{"compound": "a-SiO₂ with an OH site density of 4.1 sites/nm²", "system": "ZrCl4 adsorbed, 1.45 nm² surface unit cell", "method": "transition-state theory on optB88-vdW//r²SCAN+rVV10", "remark": "not checked against measurements; one patch of a glass that a learned potential made; the slab has a lower form", "Arrhenius activation energy of molecular desorption (250 °C) [eV]": 1.17, "log10 of the rate constant of molecular desorption in s⁻¹ (150 °C)": 3.4, "log10 of the rate constant of molecular desorption in s⁻¹ (250 °C)": 6.1, "log10 of the rate constant of molecular desorption in s⁻¹ (350 °C)": 7.9, "log10 of the rate constant of molecular desorption in s⁻¹ (450 °C)": 9.2}
{"compound": "amorphous Si3N4 with 4.3 NH2 and 4.3 NH per nm²", "system": "Mo(CO)6 adsorbed on a full inhibitor layer of benzotriazole (bound by benzotriazole + NH2* → C6H4N3* + NH3; 3.4 per nm²), less one molecule per cell,, 1.16 nm² cell", "method": "transition-state theory on HSE06-D3(BJ)//r²SCAN+rVV10", "remark": "not checked against measurements; one patch of a glass that a learned potential made; the slab has a lower form; with estimated vibrations", "Arrhenius activation energy of molecular desorption (250 °C) [eV]": 0.63, "log10 of the rate constant of molecular desorption in s⁻¹ (150 °C)": 8.9, "log10 of the rate constant of molecular desorption in s⁻¹ (250 °C)": 10.3, "log10 of the rate constant of molecular desorption in s⁻¹ (350 °C)": 11.3}
{"compound": "Ru(0001) surface covered by a quarter monolayer of oxygen on hcp sites in a (2×2) pattern", "system": "MoO2Cl2 adsorbed, 1.01 nm² surface unit cell", "method": "transition-state theory on r²SCAN+rVV10", "remark": "not checked against measurements", "Arrhenius activation energy of molecular desorption (250 °C) [eV]": 2.41, "log10 of the prefactor of molecular desorption in s⁻¹ (250 °C)": 17.8, "log10 of the rate constant of molecular desorption in s⁻¹ (150 °C)": -11.0, "log10 of the rate constant of molecular desorption in s⁻¹ (250 °C)": -5.5, "log10 of the rate constant of molecular desorption in s⁻¹ (350 °C)": -1.7, "log10 of the rate constant of molecular desorption in s⁻¹ (450 °C)": 0.9}
{"compound": "a-Al₂O₃ with an OH site density of 7.2 sites/nm²", "system": "1-hexene adsorbed, 1.11 nm² surface unit cell", "method": "transition-state theory on ωB97M-V//r²SCAN+rVV10", "remark": "not checked against measurements; one patch of a glass that a learned potential made; the slab has a lower form", "Arrhenius activation energy of molecular desorption (250 °C) [eV]": 0.68, "log10 of the rate constant of molecular desorption in s⁻¹ (150 °C)": 8.8, "log10 of the rate constant of molecular desorption in s⁻¹ (250 °C)": 10.3, "log10 of the rate constant of molecular desorption in s⁻¹ (350 °C)": 11.4, "log10 of the rate constant of molecular desorption in s⁻¹ (450 °C)": 12.1}
{"compound": "clean W(110)", "system": "tetrakis(dimethylamido)molybdenum adsorbed on a full inhibitor layer of acetylacetone (enol) (bound by Hacac → C5H7O2* + ½ H2; 2.7 per nm²), less one molecule per cell,, 1.48 nm² surface unit cell", "method": "transition-state theory on rev-vdW-DF2//r²SCAN+rVV10", "remark": "not checked against measurements; it binds more strongly between the inhibitors; its electronic state is in doubt; rates may be too high at low temperature; with estimated vibrations", "Arrhenius activation energy of molecular desorption (250 °C) [eV]": 0.89, "log10 of the rate constant of molecular desorption in s⁻¹ (150 °C)": 8.0, "log10 of the rate constant of molecular desorption in s⁻¹ (250 °C)": 10.1, "log10 of the rate constant of molecular desorption in s⁻¹ (350 °C)": 11.4}
{"compound": "a-HfO₂ with an OH site density of 6.7 sites/nm²", "system": "tetrakis(dimethylamido)hafnium adsorbed on a full inhibitor layer of chlorotrimethylsilane (bound by SiMe3Cl + H* → SiC3H9* + HCl; 2.5 per nm²), less one molecule per cell,, 1.19 nm² surface unit cell", "method": "transition-state theory on r²SCAN+rVV10", "remark": "not checked against measurements; one patch of a glass that a learned potential made; with estimated vibrations", "Arrhenius activation energy of molecular desorption (250 °C) [eV]": 0.96, "log10 of the prefactor of molecular desorption in s⁻¹ (250 °C)": 19.1, "log10 of the rate constant of molecular desorption in s⁻¹ (150 °C)": 7.7, "log10 of the rate constant of molecular desorption in s⁻¹ (250 °C)": 9.9, "log10 of the rate constant of molecular desorption in s⁻¹ (350 °C)": 11.4}
{"compound": "a-Ta₂O₅ with an OH site density of 4.7 sites/nm²", "system": "tricarbonyl(cycloheptatriene)molybdenum adsorbed, 1.27 nm² surface unit cell", "method": "transition-state theory on rev-vdW-DF2//r²SCAN+rVV10", "remark": "not checked against measurements; one patch of a glass that a learned potential made; the slab has a lower form", "Arrhenius activation energy of molecular desorption (250 °C) [eV]": 1.11, "log10 of the rate constant of molecular desorption in s⁻¹ (150 °C)": 5.5, "log10 of the rate constant of molecular desorption in s⁻¹ (250 °C)": 8.1, "log10 of the rate constant of molecular desorption in s⁻¹ (350 °C)": 9.8, "log10 of the rate constant of molecular desorption in s⁻¹ (450 °C)": 11.0}
{"compound": "clean TiN(100) surface", "system": "MoCl5 adsorbed on a full inhibitor layer of acetic acid (bound by AcOH → C2H3O2* + ½ H2; 5.6 per nm²), less one molecule per cell,, 1.78 nm² surface unit cell", "method": "transition-state theory on optB88-vdW//r²SCAN+rVV10", "remark": "not checked against measurements; with estimated vibrations", "Arrhenius activation energy of molecular desorption (400 °C) [eV]": 3.11, "log10 of the rate constant of molecular desorption in s⁻¹ (250 °C)": -10.8, "log10 of the rate constant of molecular desorption in s⁻¹ (400 °C)": -4.0, "log10 of the rate constant of molecular desorption in s⁻¹ (550 °C)": 0.2}
{"compound": "bare Mo(110)", "system": "NH3 adsorbed, 1.12 nm² cell", "method": "transition-state theory on rev-vdW-DF2//r²SCAN+rVV10", "remark": "this method missed its lab check on desorption", "Arrhenius activation energy of molecular desorption (250 °C) [eV]": 1.00, "log10 of the rate constant of molecular desorption in s⁻¹ (150 °C)": 3.3, "log10 of the rate constant of molecular desorption in s⁻¹ (250 °C)": 5.6, "log10 of the rate constant of molecular desorption in s⁻¹ (350 °C)": 7.1, "log10 of the rate constant of molecular desorption in s⁻¹ (450 °C)": 8.2}